First-principles data

α-cristobalite SiO₂(101) slab bearing 4.9 single silanols (≡Si-OH) per square nanometer of surface, band of the O-H stretch of weakly hydrogen-bonded OH bonded to Si (one mode per cell) at the reacting site before the step O-SiMe3* + SiH2(NEt2)2 → O-SiH2(NEt2)* + SiMe3(NEt2) (earlier: SiMe3(NMe2) binds at O-H and loses NMe2 as HNMe2), 1.6 nm² cell by r2SCAN+rVV10 (remark: such values missed their lab check in r2SCAN+rVV10) => harmonic frequency ω 3695 cm⁻¹, harmonic wavenumber after deuteration (H → D) 2691 cm⁻¹